DFT results

Q: What does mBEEF give for the Cu_Mn defect (site 3 of 3) in tetragonal La2Mn3RhP4 in P-4m2 (1 in 9)?
A: The spin polarization P close to the Fermi level is -5.69 % and the highest spin magnetic moment among all atomic sites is 3.612 Bohr magnetons.

Task: estimate the EAM (force field) result for monoclinic Pt10NiPd in Cm.
Answer: atomic volume 14.8 Å³/atom

Q: What does rMS-RPBEl give for the neutral Ar_i defect in triclinic Y6RuI10 in P-1 (34-atom cell, from the pure elements) (remark: doubtful: it includes the strain energy of another functional's geometry)?
A: The E_form is 1.49 eV.

Q: What does DFT-HSE06 give for the (10-10) facet of hexagonal PtAg5 in P-62m (8.5 Å film) (remark: doubtful: it includes the strain energy of another functional's geometry)?
A: The E_surf is 0.90 J/m^2.

Task: estimate the DFT-PBEsol result for a neutral Zn-on-P antisite (5-fold site) in Ca2Ir4ZnP3 in P-4m2 (30-atom cell).
Answer: DOS within ~0.4 eV of EF 0.361 states/eV per atom

Q: What does DFT-PBEsol give for tetragonal VNi5P in P4/mmm?
A: The atomic volume is 11.2 Å³/atom.

Q: What does SCAN+rVV10 give for monoclinic Pd2Au2Ag3 in C2/m (remark: doubtful: it includes the strain energy of another functional's geometry)?
A: The E_form is -0.11 eV/atom.

Q: What does PET-OMat-S (machine-learned potential) give for Cu8In in I4/mmm?
A: The C44 is 61.08 GPa, the Poisson's ratio from the Hill-averaged bulk and shear moduli is 0.358, the speed of sound (longitudinal, polycrystalline) is 4.482 km s⁻¹, the polycrystalline transverse sound velocity is 2.108 km s⁻¹ and the elastic Debye temperature θD is 301.2 K.

Task: estimate the DFT-HSE06 result for monoclinic Ca2Ga3Al in Cm.
Answer: DOS within ~0.2 eV of EF 0.252 states/eV per atom

Q: What does DFT-HSE06 give for Ge substituting for Zn in Cu2ZnSiSe4 in Pmn21 (1 in 4)?
A: The unit cell dimension a is 8.012 angstrom, the lattice parameter b is 6.773 angstrom, the cell length c is 6.459 angstrom, the ⟨dNN⟩ (dopant site, 4-fold coordination) is 2.683 angstrom and the change in cell volume per atom is 1.758 %.

Task: estimate the DFT-r2SCAN result for the (0001) facet of rhombohedral Ir3Al4 in R-3m (6.7 Å film).
Answer: DOS within ~0.2 eV of EF 0.399 states/eV per atom

Task: estimate the DFT-HSE06 result for the W_Sn defect in stannite-type Cu2ZnSnSe4 (1 in 4) (remark: doubtful: it includes the strain energy of another functional's geometry).
Answer: energy of substitution 2.00 eV